Calculated properties

Calculations on O₂ adsorbed on TiN(111) with a full monolayer of NH at the next N lattice sites (coverage 1.08 per nm², intact) with r2SCAN+rVV10 (remark: an idealized termination; a bond of the surface opens) yield a shortest O_ads–Ti_surf bond distance of 1.84 Å and a largest O-O bond length change, adsorbed minus free molecule of 0.263 Å.
With r2SCAN+rVV10, we obtain for BuPO3H2 adsorbed on hydroxylated anatase TiO2(001), with 4.7 terminal OH per nm² (coverage 0.78 per nm², intact) (remark: the real surface's reconstruction is left out) a shortest O_ads–Ti_surf bond distance of 1.93 Å, a H-bond distance (shortest), adsorbate O-H donor, H···O acceptor of 1.39 Å, a largest change in O–H bond distance upon adsorption of 0.107 Å, a largest change in P–O bond distance upon adsorption of -0.066 Å and a largest C-C bond length change, adsorbed minus free molecule of 0.011 Å.